Computed values

With WC, we obtain for the titanium bismuth sulfide TiBiS2 (P-6m2, #187) (under +3.6% shear between [11-20] and [0001]) a net spin moment of 0.05 Bohr magnetons per atom.
With PBE0, we obtain for the potassium nickel bromide K2NiBr5 (I4mm, #107) a net spin moment of 0.12 Bohr magnetons per atom.